Computed values

[r2SCAN+U+rVV10] CaMnO3 in Pnma, (121) surface: surface energy = 1.61 J/m2
[DFT-PBEsol] rhombohedral Y3Rh4Hg(01-18) slab in #166: surface energy = 1.46 J/m2
[r2SCAN+rVV10] trigonal Rh7Ir2(0001) slab in #162: surface energy = 2.68 J/m2
[r2SCAN+rVV10] monoclinic PbCu2O2(001) slab in #15: surface energy = 0.89 J/m2
[r2SCAN+rVV10] hexagonal Sc2BiP(20-21) slab in #194: surface energy = 1.12 J/m2
[DFT (r2SCAN)] tetragonal CuInSiTe4(102) slab in #82: surface energy = 0.41 J/m2
[r2SCAN+rVV10] tetragonal BaAgSeF(112) slab in #129: surface energy = 0.72 J/m2
[DFT (r2SCAN)] NiSbSe in P213, (201) surface, no spin: surface energy = 0.60 J/m2
[DFT (r2SCAN)] tetragonal Ag2CdGeS4(001) slab in #121: surface energy = 0.32 J/m2
[DFT-PBEsol] tetragonal PbPd2O4(100) slab in #88: surface energy = 1.24 J/m2
[DFT (r2SCAN)] rhombohedral Pb2ZrTiO6(10-10) slab in #146: surface energy = 1.02 J/m2
[DFT (r2SCAN)] orthorhombic YF3 in Pnma, (111) surface: surface energy = 0.79 J/m2
[DFT (r2SCAN)] tetragonal Ti4Ni4Si7(211) slab in #139, spin-restricted: surface energy = 2.02 J/m2
[DFT (r2SCAN)] LuAl3C3 in P63/mmc, (10-10) surface: surface energy = 1.96 J/m2
[DFT (r2SCAN)] hexagonal NaHgIn(10-12) slab in #187: surface energy = 0.41 J/m2
[r2SCAN+rVV10] Sr3Ge2O7 in P21/c, (010) surface: surface energy = 0.92 J/m2
[r2SCAN+rVV10] Y3Au4Zn2 in Amm2, (111) surface: surface energy = 1.44 J/m2
[DFT (r2SCAN)] orthorhombic MnFeGa(100) slab in #62: surface energy = 1.67 J/m2
[DFT (r2SCAN)] Ag3In2 in P-3m1, (0001) surface: surface energy = 0.89 J/m2
[r2SCAN+rVV10] trigonal Ge2Se3(0001) slab in #164: surface energy = 0.19 J/m2
[r2SCAN+rVV10] alpha-GeSe(001) slab in #62: surface energy = 0.35 J/m2
[DFT (r2SCAN)] Si2BP in I-42d, (110) surface: surface energy = 1.90 J/m2
[DFT (r2SCAN)] WC-type VN in P-6m2, (10-10) surface: surface energy = 3.50 J/m2
[r2SCAN+rVV10] Sc3ZrO in P4/mmm, (100) surface: surface energy = 1.34 J/m2
[DFT (r2SCAN)] tetragonal LaCoNiAs2(001) slab in #119: surface energy = 0.98 J/m2
[DFT (r2SCAN)] rhombohedral Ti4Rh3(21-30) slab in #148: surface energy = 2.04 J/m2
[r2SCAN+U] orthorhombic GaNbI8(110) slab in #63: surface energy = 0.04 J/m2
[DFT (r2SCAN)] orthorhombic ScNiAl2(021) slab in #63, spin-restricted: surface energy = 1.83 J/m2
[r2SCAN+rVV10] tetragonal PdIn3Sn4(101) slab in #139 (remark: perhaps lowered by a distortion): surface energy = 0.31 J/m2
[DFT (r2SCAN)] tetragonal Ga4SnSb2Se(102) slab in #82: surface energy = 0.52 J/m2
[DFT (r2SCAN)] Mg2PdIn in F-43m, (111) surface: surface energy = 0.80 J/m2
[DFT (r2SCAN)] triclinic Cs2Li2TiO4(001) slab in #2: surface energy = 0.37 J/m2